Crystal	Symmetry	Case	Theory	Remark	Ballistic conductance [G₀]	Sharvin conductance per unit cross section G_Sh/A [×10¹⁵ S/m²]	Ballistic G/A as a fraction of the bulk value	Conductivity normalised by its bulk value at the same constant τ
tetragonal WSi₂	No. 139	unsupported Ø 0.95 nm nanowire with [110] axial orientation, made, 24 atoms per repeat, as W8Si16, 300 K, current along the wire	PBEsol on rescaled r²SCAN geometries	not checked against measurements; partly reconstructed from the ideal cut	2.60	0.284	2.07	1.11
cubic W	No. 229	unsupported Ø 1.7 nm nanowire with [100] axial orientation, made, 45 atoms per repeat, 300 K, current along the wire	PBEsol on rescaled r²SCAN geometries	not checked against measurements; the k-mesh may miscount a channel	28.2	0.975	0.985	0.540